Computed values

With harmonic transition-state theory on r2SCAN+rVV10//rev-vdW-DF2, we obtain for SiCl4* dissociation to SiCl3* + Cl* on the (112) face of Si-terminated tetragonal WSi2 carrying 9.6 CO per nm² (A = 1.24 nm²) (remark: the same calculation in rev-vdW-DF2 missed its lab check on clean surfaces' barriers; the layer has a lower arrangement that the search missed; the barrier may be too high, as the path starts above the reactants' lowest state; the surface itself rearranges; counts from the reactant's rearranged layer; the top may be too high, as its layer is in a higher form than the reactant's; the search may have missed a lower arrangement of the layer; may include a further rebuilding of the surface; the layer is metastable; the barrier may be too low, as DFT didn't follow the whole path; may be too fast, as any rise to the separated fragments isn't counted) a log10 of the reaction probability per collision from the gas (300 °C, if the layer doesn't block it) of -16.3.
With DD-PBE0 on HSE06 geometries, we obtain for N on O's site next to Sc on Hf's site in HfZrO4 in Pc (polar orthorhombic phase, Hf and Zr in alternate (001) planes, charge +1, spin 1/2, on the O site with 2 Hf and 1 Zr at a mean 2.11 Å, about C1 symmetry, nucleus: O with 1 N at 1.39 Å, 1 Hf at 2.20 Å, 1 Sc at 2.27 Å and 1 Zr at 2.44 Å, 1.39 Å from the atom with the most spin) an isotropic ¹⁷O hyperfine coupling a of -10.9 MHz, an axial ¹⁷O hyperfine coupling b (A∥ = a + 2b) of -23.6 MHz, a quadrupole coupling eQVzz/h of ¹⁷O of -11.1 MHz and a net spin on the atom (in its Voronoi cell) of 0.130 electrons.
With HSE06 on r2SCAN geometries, we obtain for a Ga atom (bonded to 4 O at 1.82 to 1.89 Å) (the 3rd highest in coupling of 4 such) in Ga2O3 (amorphous) (quenched, defect-free, sample ID 8) (remark: such values missed their lab check; a learned potential made the glass; the sign means little, as η is near 1) a quadrupole coupling C_Q of ⁷¹Ga of 12.1 MHz.
Calculations on a defect pair of an O-site vacancy and a substitutional Al impurity at the La site in A-La2O3 (charge -2, spin 1, on the O site with 4 La at a mean 2.39 Å, about C1 symmetry, nucleus: Al with 3 O at 1.83 to 1.86 Å, part of the defect, 3.91 Å from the atom with the most spin) with r2SCAN on HSE06 geometries (remark: the ground state is unsure; probably depends on the cell's size) yield a quadrupole coupling eQVzz/h of ²⁷Al of 8.41 MHz and a net spin on the atom (in its Voronoi cell) of 0.002 electrons.
With r2SCAN molecular dynamics, we obtain for a recoiling As atom in AlAs in F-43m (bonded to 4 Al, 144-atom cell at 0 K, kicked about 3° off [110], 33° from pointing at a bonded neighbour, on a line that passes 0.2 Å from the As atom 4.0 Å ahead) a farthest excursion of the struck atom (after a recoil of 20.6 eV) of 3.56 Å, a farthest excursion of the struck atom (after a recoil of 24.8 eV) of 4.74 Å, a farthest excursion of the struck atom (after a recoil of 29.7 eV) of 5.15 Å, a farthest excursion of the struck atom (after a recoil of 32.6 eV) of 5.15 Å and a farthest excursion of the struck atom (after a recoil of 35.7 eV) of 5.31 Å.
Calculations on a Ga atom (bonded to 5 O; 3.57 Å from the defect) at an O vacancy holding one H (charge +1; as H on metal; the missing O was bonded to 3 Ga; nearest metals Ga at 1.8 Å, Ga at 1.8 Å, Ga at 2.0 Å, Zn at 2.9 Å and Ga at 3.0 Å) in amorphous Ga-Zn oxide (Ga:Zn = 5:1) with HSE06 on r2SCAN geometries (remark: such values missed their lab check; a learned potential made the glass) yield a quadrupole coupling C_Q of ⁷¹Ga of 20.8 MHz.
With optB88-vdW//rev-vdW-DF2, we obtain for atomic H adsorbed on Rh(100) (remark: the same calculation in rev-vdW-DF2 missed its lab check) a formation energy (against H2(g)) of -0.48 eV.
With DD-RSH-CAM, we obtain for interstitial Ti in InAl3P4 in P-43m (atomically ordered alloy) a distance from the Ti atom to its nearest neighbour, P (charge +3) of 2.36 Å, a distance from the Ti atom to its nearest neighbour, Al (charge +2) of 2.64 Å and a distance from the Ti atom to its nearest neighbour, Al (charge +1) of 2.60 Å.
Calculations on an O atom (neighbours Ga at 1.81 Å (which has 4 O), Zn at 1.95 Å (4 O), In at 2.11 Å (5 O)) in amorphous phase of In-Ga-Zn-O with 1:3:2 cation stoichiometry (pristine, quenched model 7, 1 eV broadening, energies calibrated against the measured ZnO peak) with r2SCAN with a full core hole (remark: such values missed their lab check; a learned potential made the glass) yield an onset of the O K-edge absorption (where the cross-section reaches 0.25 Mb) of 531.95 eV, a centroid of the O K-edge absorption (over 528 to 548 eV) of 538.57 eV, a peak energy of the O K-edge absorption (1st of 4 peaks) of 533.5 eV, a peak energy of the O K-edge absorption (2nd of 4 peaks) of 536.8 eV, a peak energy of the O K-edge absorption (3rd of 4 peaks) of 542.0 eV and a peak energy of the O K-edge absorption (4th of 4 peaks) of 544.8 eV.
With r2SCAN with HSE06 band edges, we obtain for a substitutional Au impurity at the Sc site in ScAl7N8 in Cm (ordered alloy, under the most favorable growth conditions for the defect, Δμ_Au = 0 eV and Δμ_Sc = -3.33 eV relative to the elemental phases) (remark: the host itself is unstable; the chemical potentials are unsure; not checked against measurements) a formation energy with Fermi level at valence band top (charge +2) of 2.92 eV, a formation energy with Fermi level at valence band top (charge +1) of 3.46 eV, a formation energy with Fermi level at valence band top (charge 0) of 5.14 eV, a formation energy with Fermi level at valence band top (charge -1) of 7.60 eV, a formation energy with Fermi level at valence band top (charge -2) of 10.63 eV and a formation energy with Fermi level in mid gap of 4.93 eV.
With RPBE//rev-vdW-DF2, we obtain for the reaction Cu(P(CH3)3)(acac)* → Cu(P(CH3)3)* + acac* on Al-terminated θ-CuAl2(001) precovered with 21.9 Cu per nm² (1.83 nm² cell, acac: acetylacetonate) (remark: the saddle has no imaginary mode on a rigid slab; the surface itself rearranges; counts from the reactant's rearranged layer; the layer is metastable; the clean surface's value is doubtful) an energy of the transition state less that on the clean surface, both relative to the gas of 1.49 eV.
With LDA, we obtain for rock salt ZnO with Ge on 2.08% of the cation sites and compensating vacancies on 2.08% of the cation sites (stress-free, one quasi-random Zn46GeO48 cell) (remark: not checked against measurements) a lattice constant a of 4.210 Å.